sodium lithium actinium antimonide (NaLi2AcSb2) (P-3m1) by DFT-PBEsol -> a 4.755 angstrom, c 7.714 angstrom, theoretical density 5.578 g/cm3, average nearest-neighbor distance 2.952 angstrom
intermetallic RuCo5Cu2 (P-6m2) by DFT-PBEsol -> atomic volume 11 Å³ per atom
intermetallic CoAg (P4/nmm) by DFT-PBEsol -> local orbital moment on the most magnetic species 0.069 Bohr magnetons, ν_H 0.343, polycrystalline longitudinal sound velocity 4.637 km/s, transverse sound velocity v_t of the polycrystalline aggregate 2.265 km/s, Debye temperature Θ_D from the average sound velocity 317.2 K
C8H10P2 (P21/c), at 4 GPa by rVV10 (remark: doubtful) -> harmonic mean of the directional hole effective masses 2.247 m0
WMo2Co2 (I4mm) by PET-OMat-S (machine-learned potential) -> atomic volume 14 Å³ per atom
2H-strontium nickelate by DFT-HSE06 -> atomic volume 12 Å³ per atom
La2FeCoO6 (R-3), -1.5% uniaxial strain along [0001] by BLYP -> net magnetization 0.5 μ_B/atom
LiTiCoSn (F-43m), on the lattice of LiTiRhSn by optPBE-vdW -> compression modulus 76 GPa